TiO2 (rutile, 16 f.u.) with Zn-for-Ti substitution (×1) and interstitial Zn (×1), lowest arrangement found, stress-free, space group Cm, the ideal rutile cell's axes a ≤ b, single domain at 0 K and fixed strain / GGA-PBEsol (remark: the same calculation in r2SCAN+rVV10 missed its lab check; the rutile cell can't hold a distortion that may lower it; undoped rutile TiO2 comes out much too soft) / average static dielectric constant 146 / εs along a 110 / static dielectric tensor component εbb 138 / εc(0) 189